r²SCAN+U run on La9Ni5O19 (Fmm2, #42) finished: formation energy = -2.9 eV per atom
r²SCAN+rVV10 run on MgB2C2 (Pnnm) finished: volume = 9 Å³ per atom
r²SCAN run on Er5GeS4 (I4/m, #87) finished: volume = 21 Å³ per atom
HSE06 run on C3S2 (Cmce, #64) finished: theoretical band gap = 2.4 eV